First-principles data

DFT-r2SCAN gives Sr<sub>3</sub>HoRhO<sub>6</sub> (space group R-3c, #167) an electron effective mass of 5.40 m₀.
DFT-r2SCAN gives KCuHfSeS<sub>2</sub> (space group Cmcm, #63) an electron effective mass of 0.74 m₀.